Compound  Theory  Remark  ΔE_seg (reference: most stable solute site in bulk Rh, negative = segregation favored) [eV]
Li diffusion along the Σ5 (210)[001] symmetric tilt grain boundary in fcc Rh  PBEsol  the same calculation in r2SCAN missed its lab check  -0.34